Simulation summary

With r²SCAN, we obtain for Nb₄SiC₂ (Cmcm, #63) a mean atomic volume of 13.6 Å³ per atom. Calculations on KPdRhF₆ (Imma, #74) with r²SCAN yield a mean atomic volume of 16.1 Å³ per atom. With r2SCAN+rVV10, we obtain for Rb₆I₂BrCl₂ (C2/m, #12) a mean atomic volume of 45.6 Å³ per atom. Calculations on SrCmAtO₆ (P-31c, #163) with r²SCAN yield a mean atomic volume of 16.6 Å³ per atom.